With r²SCAN+D3(BJ)-ATM, we obtain for Br substituting for S (next to 1 Cu and 3 Sc) in YSc4CuS8 [R3m] (1 in 16) a ΔE<sub>sub</sub> of 0.5 eV. Calculations on a zirconium-for-niobium substitution in CaNb<sub>2</sub>Ru<sub>3</sub> [P4/mmm] (1/8 substitution) with PET-OMat-S (machine-learned potential) yield a ΔE<sub>sub</sub> of -0.7 eV. Calculations on an yttrium-for-tin substitution in Cu<sub>3</sub>Sn [P6<sub>3</sub>/mmc] (1/6 substitution) with DFT (PBEsol) (remark: doubtful) yield a ΔE<sub>sub</sub> of 0.0 eV. Calculations on a tin-for-indium substitution in InGaBAs<sub>3</sub> [Imm2] (1/5 substitution) with r²SCAN+rVV10 (remark: doubtful: it includes the strain energy of another functional's geometry) yield a ΔE<sub>sub</sub> of 1.1 eV.